{"formula": "ZnPb2O2Br2", "sg": "C2/m", "xc": "r2SCAN+rVV10", "m_e* [m_e]": 0.44}
{"formula": "P4S5", "sg": "P21", "xc": "r2SCAN+rVV10", "E(VB) − E(VB−1) [eV]": 0.00}
{"formula": "Sr8Ga2Sn", "sg": "C2/m", "xc": "DFT (r2SCAN)", "remark": "metallic, and in good metals electrons carry most of the heat", "bulk-to-shear modulus ratio": 1.68, "longitudinal sound velocity [km s⁻¹]": 3.10, "v_t [km s⁻¹]": 1.79, "mean sound velocity v_m [km s⁻¹]": 1.98, "θ_Debye [K]": 174, "minimum lattice thermal conductivity κ_min [W/mK]": 0.32}
{"formula": "CsAg2I3", "sg": "Pnma", "xc": "r2SCAN+rVV10", "number of electrons in occupied 5p states per Cs atom": 6.0, "centroid of the occupied Cs 5p PDOS (E_VBM = 0) [eV]": -7.62, "number of electrons in occupied 4d states per Ag atom": 9.9, "centroid of the occupied Ag 4d PDOS (E_VBM = 0) [eV]": -2.92, "number of electrons in occupied 5p states per I atom": 5.5, "centroid of the occupied I 5p PDOS (E_VBM = 0) [eV]": -1.70}